Substitutional V on the Pt site at the 1/2⟨110⟩ 60° dislocation in platinum in Fm-3m, #225 (b = 1/2⟨110⟩, ξ ∥ ⟨110⟩, (111) glide plane, defect repeated periodically every 8.3 Å along the line) was studied in RPBE on PBEsol geometries (remark: the same calculation in r2SCAN missed its lab check in other metals; only the best place tried, as it's hardly bound or is repelled), where its dislocation binding energy Eb (Eb > 0 means attraction) equals 0.01 eV.
Within transition-state theory on rev-vdW-DF2 with r2SCAN+rVV10's prefactor, an isolated Pb adatom on the clean (010) surface of NiSi (space group Pnma, shortest axis b) (remark: the same calculation in r2SCAN+rVV10 missed its lab check on barriers; probably depends on the cell's size; the thin slab distorts; the surface is metastable, as it has a lower form) is found to have a per-path rate constant for hopping in the direction with the second-lowest barrier at 25 °C of 240 s⁻¹, a per-path rate constant for hopping in the direction with the second-lowest barrier at 100 °C of 23000 s⁻¹, a per-path rate constant for hopping in the direction with the second-lowest barrier at 250 °C of 4e+06 s⁻¹ and a per-path rate constant for hopping in the direction with the second-lowest barrier at 400 °C of 7.1e+07 s⁻¹.
The reaction O(surface) + Br2(g) → 2 Br(surface) + 1/2 O2(g) on initially bare amorphous Al2O3 surface after substitution of 2 Br for each of 5.4 O atoms per nm² (surface unit cell of 1.11 nm²) was studied in HSE06//r2SCAN+rVV10 (remark: not checked against measurements; a rebuilt layer, which a real surface needn't reach; one patch of a glass that a learned potential made; the slab may be too thin), where its mean reaction energy between zero coverage and this coverage equals 0.98 eV.
A surface F atom (bonded to Al, and to W of the adsorbate; level with the adsorbate-free surface's top heavy atom) beside intact adsorbed WF6 on AlN(0001), with three F for every four top Al atoms (coverage 1.00 per nm²) was studied in HSE06 ΔSCF on r2SCAN+rVV10 geometries (remark: its lab check passed, but had no case like this; the slab has an unscreened polarization field; the slab's own field lowers the top's lines by roughly 0.55 eV against the substrate's; a bond of the surface opens), where its F 1s binding energy (referenced to the vacuum level of the adsorbate-free surface, calibrated to one measured line) equals 693.46 eV.